Ba2O3 (P4/nmm, tetragonal) by the study of doping limits (r2SCAN, against HSE06's band edges) -> lowest Fermi level attainable by p-type doping, referenced to the VBM -0.04 eV, n-type Fermi-level limit below EC 1.55 eV
AlSc2Cu3O6 (P6_3/mcm, hexagonal) by the study of doping limits (r2SCAN, against HSE06's band edges) -> lowest Fermi level attainable by p-type doping, referenced to the VBM -0.87 eV, n-type Fermi-level limit below EC 2.19 eV
CdI2-type stannic selenide by the study of doping limits (r2SCAN+rVV10, against HSE06's band edges) -> lowest Fermi level attainable by p-type doping, referenced to the VBM 0.20 eV, n-type Fermi-level limit below EC -0.86 eV
Ca2OTe (P4/nmm, tetragonal) by the study of doping limits (r2SCAN, against HSE06's band edges) -> lowest Fermi level attainable by p-type doping, referenced to the VBM -0.11 eV, n-type Fermi-level limit below EC -0.86 eV
GaAlTe2 (P63mc) by the study of doping limits (r2SCAN+rVV10, against HSE06's band edges) -> lowest Fermi level attainable by p-type doping, referenced to the VBM -0.83 eV
Ga3Te2Se (Cmcm, orthorhombic) by the study of doping limits (r2SCAN+rVV10, against HSE06's band edges) -> lowest Fermi level attainable by p-type doping, referenced to the VBM -0.96 eV, n-type Fermi-level limit below EC -0.07 eV
Al35P36H3 (P3m1, trigonal) by the study of doping limits (r2SCAN, against HSE06's band edges) -> lowest Fermi level attainable by p-type doping, referenced to the VBM 1.40 eV, n-type Fermi-level limit below EC 0.76 eV, lower of the n-type and p-type doping limits 0.76 eV
Zr3PbO8 (I-42m, tetragonal) by the study of doping limits (r2SCAN, against HSE06's band edges) -> lowest Fermi level attainable by p-type doping, referenced to the VBM 1.49 eV, n-type Fermi-level limit below EC 0.83 eV
Ir8Sc7K15O30 (C2/m, monoclinic) by the study of doping limits (r2SCAN, against HSE06's band edges) -> lowest Fermi level attainable by p-type doping, referenced to the VBM -1.17 eV, n-type Fermi-level limit below EC 3.24 eV
TlAlO2 (Pna21) by the study of doping limits (r2SCAN, against HSE06's band edges) -> lowest Fermi level attainable by p-type doping, referenced to the VBM 0.51 eV, n-type Fermi-level limit below EC 1.30 eV
PdSr2O3 (Immm, orthorhombic) by the study of doping limits (r2SCAN+rVV10, against HSE06's band edges) -> lowest Fermi level attainable by p-type doping, referenced to the VBM -0.63 eV
ordered KTa0.5Nb0.5O3 (P4mm, tetragonal) by the study of doping limits (r2SCAN, against HSE06's band edges) -> lowest Fermi level attainable by p-type doping, referenced to the VBM 0.98 eV, n-type Fermi-level limit below EC -1.30 eV
ordered In0.75Al0.25As (Amm2, orthorhombic) by the study of doping limits (r2SCAN, against HSE06's band edges) -> lowest Fermi level attainable by p-type doping, referenced to the VBM -0.41 eV, n-type Fermi-level limit below EC -0.85 eV
Ga2ZnSe2S2 (C2, monoclinic) by the study of doping limits (r2SCAN+rVV10, against HSE06's band edges) -> lowest Fermi level attainable by p-type doping, referenced to the VBM 1.04 eV, n-type Fermi-level limit below EC 0.81 eV, lower of the n-type and p-type doping limits 0.81 eV
ordered Cd0.5Zn0.5Se0.5S0.5 (Pna2_1, orthorhombic) by the study of doping limits (r2SCAN+rVV10, against HSE06's band edges) -> lowest Fermi level attainable by p-type doping, referenced to the VBM -0.29 eV, n-type Fermi-level limit below EC -0.37 eV, larger of the doping-limit offsets EC − E_lim(n) and E_lim(p) − EV -0.29 eV
ordered Ba0.5Sr0.5Te0.5Se0.5 (R3m, rhombohedral) by the study of doping limits (r2SCAN+rVV10, against HSE06's band edges) -> lowest Fermi level attainable by p-type doping, referenced to the VBM -0.38 eV, n-type Fermi-level limit below EC -1.48 eV, larger of the doping-limit offsets EC − E_lim(n) and E_lim(p) − EV -0.38 eV
Ag2O3 (Fdd2) by the study of doping limits (r2SCAN, against HSE06's band edges) -> lowest Fermi level attainable by p-type doping, referenced to the VBM 0.69 eV, n-type Fermi-level limit below EC -1.32 eV
MgCd2ZnSe4 (I-4) by the study of doping limits (r2SCAN, against HSE06's band edges) -> lowest Fermi level attainable by p-type doping, referenced to the VBM 0.03 eV, n-type Fermi-level limit below EC -0.55 eV, larger of the doping-limit offsets EC − E_lim(n) and E_lim(p) − EV 0.03 eV
K27Li5Si32 (P1) by the study of doping limits (r2SCAN, against HSE06's band edges) -> lowest Fermi level attainable by p-type doping, referenced to the VBM 0.82 eV, n-type Fermi-level limit below EC 0.60 eV, lower of the n-type and p-type doping limits 0.60 eV
Na2TaNbSe2S2 (P-6m2) by the study of doping limits (r2SCAN, against HSE06's band edges) -> lowest Fermi level attainable by p-type doping, referenced to the VBM -1.56 eV, n-type Fermi-level limit below EC 0.79 eV
Lu2SrSe4 (Pnma, orthorhombic) by the study of doping limits (r2SCAN+rVV10, against HSE06's band edges) -> lowest Fermi level attainable by p-type doping, referenced to the VBM -0.53 eV, n-type Fermi-level limit below EC -0.73 eV, larger of the doping-limit offsets EC − E_lim(n) and E_lim(p) − EV -0.53 eV
ZnKP (P6_3/mmc, hexagonal) by the study of doping limits (r2SCAN, against HSE06's band edges) -> lowest Fermi level attainable by p-type doping, referenced to the VBM -0.75 eV, n-type Fermi-level limit below EC -0.38 eV, larger of the doping-limit offsets EC − E_lim(n) and E_lim(p) − EV -0.38 eV
ordered Ge0.1Si0.9 (R3m, rhombohedral) by the study of doping limits (r2SCAN, against HSE06's band edges) -> lowest Fermi level attainable by p-type doping, referenced to the VBM -1.37 eV, n-type Fermi-level limit below EC -1.53 eV
KSb (P2_1/c, monoclinic) by the study of doping limits (r2SCAN+rVV10, against HSE06's band edges) -> lowest Fermi level attainable by p-type doping, referenced to the VBM -0.54 eV, n-type Fermi-level limit below EC -0.39 eV
InLuBa2Te5 (Cmc2_1, orthorhombic) by the study of doping limits (r2SCAN+rVV10, against HSE06's band edges) -> lowest Fermi level attainable by p-type doping, referenced to the VBM -0.32 eV, n-type Fermi-level limit below EC -0.04 eV
ilmenite cadmium metastannate by the study of doping limits (r2SCAN, against HSE06's band edges) -> lowest Fermi level attainable by p-type doping, referenced to the VBM 1.81 eV, n-type Fermi-level limit below EC -1.47 eV
Se5S (C2, monoclinic) by the study of doping limits (r2SCAN+rVV10, against HSE06's band edges) -> lowest Fermi level attainable by p-type doping, referenced to the VBM -0.53 eV
Sr6Ge2OS (P2_1/c, monoclinic) by the study of doping limits (r2SCAN, against HSE06's band edges) -> lowest Fermi level attainable by p-type doping, referenced to the VBM 0.38 eV, n-type Fermi-level limit below EC -0.55 eV
CaSrKNF2 (P3m1, trigonal) by the study of doping limits (r2SCAN, against HSE06's band edges) -> lowest Fermi level attainable by p-type doping, referenced to the VBM 0.89 eV, n-type Fermi-level limit below EC 0.94 eV, lower of the n-type and p-type doping limits 0.89 eV
MgSnAs2 (P-4m2) by the study of doping limits (r2SCAN, against HSE06's band edges) -> lowest Fermi level attainable by p-type doping, referenced to the VBM 0.48 eV, n-type Fermi-level limit below EC -0.73 eV
AlZn6AgTe2S6 (Fmm2, orthorhombic) by the study of doping limits (r2SCAN, against HSE06's band edges) -> lowest Fermi level attainable by p-type doping, referenced to the VBM 1.01 eV, n-type Fermi-level limit below EC 0.98 eV, lower of the n-type and p-type doping limits 0.98 eV
Ir2CdSe4 (Fd-3m, cubic) by the study of doping limits (r2SCAN+rVV10, against HSE06's band edges) -> lowest Fermi level attainable by p-type doping, referenced to the VBM -0.45 eV, n-type Fermi-level limit below EC 0.39 eV